Task: estimate the r2SCAN result for a neutral missing La atom in rock-salt lanthanum monosulfide in Fm-3m (sulfur-rich, 32 atoms/cell).
Answer: E_f -2.43 eV

Task: estimate the HSE06 result for a neutral O interstitial in SrInBi2 in P4/mmm (32-atom supercell).
Answer: density of states within about 0.4 eV of the Fermi energy 0.400 states/eV per atom

Task: estimate the HSE06 result for a thin film exposing the (100) face of Al2BP3 (~7 Å thick, indexed on the ordered crystal's axes, outermost P replaced by Sb).
Answer: ionization energy 5.39 eV

Q: What does LDA give for Sr4Pt2Au in R-3m?
A: The density of states within about 0.4 eV of the Fermi energy is 0.529 states/eV per atom.

Task: estimate the WC result for U2Rh2In in P4/mbm.
Answer: net spin moment 0.52 μB/atom

Task: estimate the HSE06 result for a neutral missing Y atom (14-fold site) in Y6NiSn2 in P-62m (27-atom supercell).
Answer: density of states within about 0.4 eV of the Fermi energy 0.813 states/eV per atom

Task: estimate the HSE06 result for MnCo4Ga5 in P4/mmm (remark: doubtful: it includes the strain energy of another functional's geometry).
Answer: E_form -0.08 eV/atom

Task: estimate the PBEsol result for a neutral missing Cu atom in InAuCuBi in P3m1 (pure-element reservoirs, 36-atom supercell).
Answer: E_f 0.09 eV